Calculated properties

## Cr₂LuYO₈ in Pmma, superlattice with a 2 + 2 repeat
r²SCAN results
mean bond length at the Lu site for 8-fold coordination: 2.334 angstrom